oxygen vacancy in amorphous InGaZnO4 (cooling rate 270 K/ps) | r2SCAN + transition-state theory (remark: a learned potential made the glass; not checked against measurements) | standard deviation over samples of the activation energy of the defect's diffusivity (charge +2, 100 to 400 °C): 0.26 eV